Calculated properties

[r²SCAN] Sc4AsPTe2 (P2/m): E_f = -1.54 eV/atom
[r²SCAN] AlCuMg (Imma, orthorhombic): interband ε_2 at 3 eV = 11, interband ε_2 at 5 eV = 4.6
[r²SCAN] GaFeCrTi (F-43m, cubic): C11 = 238 GPa, C12 = 95.8 GPa, C44 = 125 GPa
[r²SCAN] CoPd5Pt6 (Immm): magnitude of the Co spin magnetic moment with spin-orbit coupling = 2.33 μ_B, magnitude of the Pd spin magnetic moment with spin-orbit coupling = 0.22 μ_B, magnitude of the Pt spin magnetic moment with spin-orbit coupling = 0.26 μ_B, total spin magnetic moment with spin-orbit coupling = 4.80 μB per formula unit
[r²SCAN] kyawthuite (BiSbO4), 121Sb Mössbauer spectroscopy: Sb isomer shift relative to InSb = 8.30 mm/s, e²qQ for Sb = 1.50 mm/s, principal EFG component V_zz at the Sb site = -3.42 ×10²¹ V/m², electric field gradient asymmetry η at the antimony nucleus = 0.33
[r²SCAN+rVV10 shifted to the HSE06 gap] VS3 (P21/m, monoclinic): refractive index at 589 nm normal to the ab plane = 3.27, refractive index n at 8° from [010] (λ = 589 nm) = 3.62, refractive index for 589 nm light polarised at an angle of 7° to the a-axis = 3.94
[r²SCAN+rVV10] Ba8RhAs3Cl4 (R-3m): m_n* parallel to the (001) plane = 1.3 m_0, m_e*[001] = 1.0 m_0
[r²SCAN] CeCuOS (P4/nmm): B_0 = 88 GPa
[r²SCAN] AuSc2Y (Immm, orthorhombic): CIELAB lightness L* = 78, colour parameter a* = -4, CIELAB b* = 6, colour coordinate C* (CIELAB) = 7
[r²SCAN] RhLa3C4 (C2/m, monoclinic): DOS at the Fermi level = 0.23 per eV per atom
[r²SCAN] TaHfMg (Cmme, orthorhombic): ρλ along the worst axis = 36.0 ×10⁻¹⁶ Ω m²
[r²SCAN] AlCo9V2 (P4/mmm, tetragonal): interband ε_2 at 0.5 eV = 56, interband ε_2 at 0.75 eV = 49, interband ε_2 at 1 eV = 49, interband ε_2 at 1.25 eV = 53, interband ε_2 at 1.5 eV = 48, interband ε_2 at 2 eV = 38
[r²SCAN+rVV10] GaICl (C2/m, monoclinic): electron effective mass along b = 0.45 m_0, m_e*[001] = 0.60 m_0
[r²SCAN+U] W3RbCl9 (P-3, trigonal): E_f = -1.09 eV/atom
[r²SCAN] Bi4Pd5 (C2/m, monoclinic): C_abs/V of a small sphere in water (400–700 nm) = 14 μm²/μm³, C_abs/V of a small sphere in water (700–1350 nm) = 4.1 μm²/μm³
[r²SCAN] InRhSc (P-62m, hexagonal): B_0 = 118 GPa